With r2SCAN meta-GGA, we obtain for LaFe9Al2 (P4/mbm) a zz component of the La electric-field-gradient tensor in its principal axis system of 3.68 ×10²¹ V/m², an EFG asymmetry parameter η at the La site of 0.00, a magnitude of the La quadrupole coupling constant of 18.3 MHz, a highest nuclear quadrupole resonance frequency of lanthanum of 3.93 MHz, a zz component of the Al electric-field-gradient tensor in its principal axis system of 0.40 ×10²¹ V/m² and an EFG asymmetry parameter η at the Al site of 0.33.
With r2SCAN meta-GGA, we obtain for europium iron arsenide (I4/mmm) a zz component of the As electric-field-gradient tensor in its principal axis system of -1.77 ×10²¹ V/m², an EFG asymmetry parameter η at the As site of 0.35, a magnitude of the As quadrupole coupling constant of 13.3 MHz and a highest nuclear quadrupole resonance frequency of arsenic of 6.78 MHz.
Calculations on FeCuGe4 (I4/mcm) with r2SCAN meta-GGA yield a zz component of the Ge electric-field-gradient tensor in its principal axis system of 7.07 ×10²¹ V/m², an EFG asymmetry parameter η at the Ge site of 0.70, a magnitude of the Ge quadrupole coupling constant of 33.5 MHz and a highest nuclear quadrupole resonance frequency of germanium of 5.36 MHz.
Calculations on SrMnAsF (P4/nmm) with r2SCAN meta-GGA yield a zz component of the Sr electric-field-gradient tensor in its principal axis system of 1.29 ×10²¹ V/m², an EFG asymmetry parameter η at the Sr site of 0.00, a magnitude of the Sr quadrupole coupling constant of 9.52 MHz, a highest nuclear quadrupole resonance frequency of strontium of 1.59 MHz, a zz component of the Mn electric-field-gradient tensor in its principal axis system of 1.90 ×10²¹ V/m² and an EFG asymmetry parameter η at the Mn site of 0.00.
Calculations on Y2RuAlC (P4/mmm) with r2SCAN meta-GGA yield a zz component of the Y electric-field-gradient tensor in its principal axis system of -14.1 ×10²¹ V/m², an EFG asymmetry parameter η at the Y site of 0.72, a zz component of the Ru electric-field-gradient tensor in its principal axis system of -22.4 ×10²¹ V/m², an EFG asymmetry parameter η at the Ru site of 0.00, a magnitude of the Ru quadrupole coupling constant of 249 MHz and a highest nuclear quadrupole resonance frequency of ruthenium of 74.6 MHz.
Calculations on Pd8Ga2Te (C2/m) with r2SCAN meta-GGA yield a zz component of the Ga electric-field-gradient tensor in its principal axis system of 1.96 ×10²¹ V/m², an EFG asymmetry parameter η at the Ga site of 0.03, a magnitude of the Ga quadrupole coupling constant of 8.12 MHz, a highest nuclear quadrupole resonance frequency of gallium of 4.06 MHz, a zz component of the Te electric-field-gradient tensor in its principal axis system of 6.17 ×10²¹ V/m² and an EFG asymmetry parameter η at the Te site of 0.88.
Calculations on MgAg4Al2 (I4/mmm) with r2SCAN meta-GGA yield a zz component of the Mg electric-field-gradient tensor in its principal axis system of 1.25 ×10²¹ V/m², an EFG asymmetry parameter η at the Mg site of 0.00, a magnitude of the Mg quadrupole coupling constant of 6.03 MHz, a highest nuclear quadrupole resonance frequency of magnesium of 1.81 MHz, a zz component of the Ag electric-field-gradient tensor in its principal axis system of 8.30 ×10²¹ V/m² and an EFG asymmetry parameter η at the Ag site of 0.11.
Calculations on YPdGa (P-62m) with r2SCAN meta-GGA yield a zz component of the Y electric-field-gradient tensor in its principal axis system of -1.75 ×10²¹ V/m², an EFG asymmetry parameter η at the Y site of 0.84, a zz component of the Ga electric-field-gradient tensor in its principal axis system of -2.05 ×10²¹ V/m², an EFG asymmetry parameter η at the Ga site of 0.52, a magnitude of the Ga quadrupole coupling constant of 8.46 MHz and a highest nuclear quadrupole resonance frequency of gallium of 4.42 MHz.
Calculations on YAg(SO4)2 (P21/m) with r2SCAN meta-GGA yield a zz component of the Ag electric-field-gradient tensor in its principal axis system of -8.98 ×10²¹ V/m², an EFG asymmetry parameter η at the Ag site of 0.85, a zz component of the Y electric-field-gradient tensor in its principal axis system of 5.73 ×10²¹ V/m² and an EFG asymmetry parameter η at the Y site of 0.58.
Calculations on Ba2CaCuFe2F14 (C2/c) with r²SCAN+U yield a zz component of the Fe electric-field-gradient tensor in its principal axis system of -3.02 ×10²¹ V/m² and an EFG asymmetry parameter η at the Fe site of 0.84.
Calculations on Y4CAsSe2 (P2/m) with r2SCAN meta-GGA yield a zz component of the C electric-field-gradient tensor in its principal axis system of -0.24 ×10²¹ V/m², an EFG asymmetry parameter η at the C site of 0.40, a zz component of the As electric-field-gradient tensor in its principal axis system of 1.59 ×10²¹ V/m², an EFG asymmetry parameter η at the As site of 0.15, a magnitude of the As quadrupole coupling constant of 11.9 MHz and a highest nuclear quadrupole resonance frequency of arsenic of 5.99 MHz.
Calculations on NaPuO3 (Pnma) with r²SCAN+U yield a zz component of the Na electric-field-gradient tensor in its principal axis system of -0.74 ×10²¹ V/m², an EFG asymmetry parameter η at the Na site of 0.14, a magnitude of the Na quadrupole coupling constant of 1.86 MHz and a highest nuclear quadrupole resonance frequency of sodium of 0.931 MHz.
With r2SCAN meta-GGA, we obtain for Zr2Pd2AlSb (I-42d) a zz component of the Zr electric-field-gradient tensor in its principal axis system of -3.89 ×10²¹ V/m², an EFG asymmetry parameter η at the Zr site of 0.91, a magnitude of the Zr quadrupole coupling constant of 16.6 MHz, a highest nuclear quadrupole resonance frequency of zirconium of 4.44 MHz, a zz component of the Al electric-field-gradient tensor in its principal axis system of -0.177 ×10²¹ V/m² and an EFG asymmetry parameter η at the Al site of 0.00.
Calculations on KCoCrSe3 (P21/m) with r2SCAN meta-GGA yield a zz component of the K electric-field-gradient tensor in its principal axis system of -1.07 ×10²¹ V/m², an EFG asymmetry parameter η at the K site of 0.42, a magnitude of the K quadrupole coupling constant of 1.57 MHz, a highest nuclear quadrupole resonance frequency of potassium of 0.806 MHz, a zz component of the Co electric-field-gradient tensor in its principal axis system of -1.38 ×10²¹ V/m² and an EFG asymmetry parameter η at the Co site of 0.86.
Calculations on NaEuPd4 (F-43m) with r2SCAN meta-GGA yield a zz component of the Na electric-field-gradient tensor in its principal axis system of 0.00 ×10²¹ V/m², a zz component of the Eu electric-field-gradient tensor in its principal axis system of 0.00 ×10²¹ V/m², a zz component of the Pd electric-field-gradient tensor in its principal axis system of -9.15 ×10²¹ V/m², an EFG asymmetry parameter η at the Pd site of 0.00, a magnitude of the Pd quadrupole coupling constant of 146 MHz and a highest nuclear quadrupole resonance frequency of palladium of 43.8 MHz.
With r2SCAN meta-GGA, we obtain for LaCuZn2 (Cmcm) a zz component of the La electric-field-gradient tensor in its principal axis system of -9.08 ×10²¹ V/m², an EFG asymmetry parameter η at the La site of 0.53, a magnitude of the La quadrupole coupling constant of 45.2 MHz, a highest nuclear quadrupole resonance frequency of lanthanum of 9.41 MHz, a zz component of the Cu electric-field-gradient tensor in its principal axis system of 7.96 ×10²¹ V/m² and an EFG asymmetry parameter η at the Cu site of 0.12.
Calculations on CaLa4S5 (I4/m) with r²SCAN+rVV10 yield a zz component of the Ca electric-field-gradient tensor in its principal axis system of 0.87 ×10²¹ V/m², an EFG asymmetry parameter η at the Ca site of 0.00, a magnitude of the Ca quadrupole coupling constant of 0.853 MHz, a highest nuclear quadrupole resonance frequency of calcium of 0.183 MHz, a zz component of the La electric-field-gradient tensor in its principal axis system of 1.49 ×10²¹ V/m² and an EFG asymmetry parameter η at the La site of 0.26.
Calculations on Ag2Zn3Ga3 (C2/m) with r2SCAN meta-GGA yield a zz component of the Ag electric-field-gradient tensor in its principal axis system of -5.23 ×10²¹ V/m² and an EFG asymmetry parameter η at the Ag site of 0.93.
With r2SCAN meta-GGA, we obtain for Ta2WCo9 (P4/mmm) a zz component of the Ta electric-field-gradient tensor in its principal axis system of 0.50 ×10²¹ V/m², an EFG asymmetry parameter η at the Ta site of 0.00, a magnitude of the Ta quadrupole coupling constant of 38.0 MHz, a highest nuclear quadrupole resonance frequency of tantalum of 8.14 MHz, a zz component of the W electric-field-gradient tensor in its principal axis system of -0.83 ×10²¹ V/m² and an EFG asymmetry parameter η at the W site of 0.00.
With r2SCAN meta-GGA, we obtain for CaCuScTeS2 (Cmcm) a zz component of the Ca electric-field-gradient tensor in its principal axis system of -1.41 ×10²¹ V/m², an EFG asymmetry parameter η at the Ca site of 0.48, a magnitude of the Ca quadrupole coupling constant of 1.39 MHz, a highest nuclear quadrupole resonance frequency of calcium of 0.290 MHz, a zz component of the Cu electric-field-gradient tensor in its principal axis system of 2.97 ×10²¹ V/m² and an EFG asymmetry parameter η at the Cu site of 0.34.
With r²SCAN+rVV10, we obtain for CsNaHgSe2 (Cmme) a zz component of the Cs electric-field-gradient tensor in its principal axis system of -1.51 ×10²¹ V/m², an EFG asymmetry parameter η at the Cs site of 0.15, a magnitude of the Cs quadrupole coupling constant of 0.125 MHz, a highest nuclear quadrupole resonance frequency of cesium of 0.027 MHz, a zz component of the Na electric-field-gradient tensor in its principal axis system of -0.37 ×10²¹ V/m² and an EFG asymmetry parameter η at the Na site of 0.73.
Calculations on BaAgAu2In (I-4m2) with r2SCAN meta-GGA yield a zz component of the Ba electric-field-gradient tensor in its principal axis system of 4.83 ×10²¹ V/m², an EFG asymmetry parameter η at the Ba site of 0.00, a magnitude of the Ba quadrupole coupling constant of 27.6 MHz, a highest nuclear quadrupole resonance frequency of barium of 13.8 MHz, a zz component of the Ag electric-field-gradient tensor in its principal axis system of 1.43 ×10²¹ V/m² and an EFG asymmetry parameter η at the Ag site of 0.00.
With r²SCAN+rVV10, we obtain for Ba2InZrS5 (Cmc21) a zz component of the In electric-field-gradient tensor in its principal axis system of 13.8 ×10²¹ V/m², an EFG asymmetry parameter η at the In site of 0.70, a magnitude of the In quadrupole coupling constant of 258 MHz, a highest nuclear quadrupole resonance frequency of indium of 41.3 MHz, a zz component of the Zr electric-field-gradient tensor in its principal axis system of 5.27 ×10²¹ V/m² and an EFG asymmetry parameter η at the Zr site of 0.29.
With r2SCAN meta-GGA, we obtain for Y8As3NSe4 (R-3m) a zz component of the As electric-field-gradient tensor in its principal axis system of -1.70 ×10²¹ V/m², an EFG asymmetry parameter η at the As site of 0.63, a magnitude of the As quadrupole coupling constant of 12.8 MHz, a highest nuclear quadrupole resonance frequency of arsenic of 6.82 MHz, a zz component of the N electric-field-gradient tensor in its principal axis system of 0.44 ×10²¹ V/m² and an EFG asymmetry parameter η at the N site of 0.00.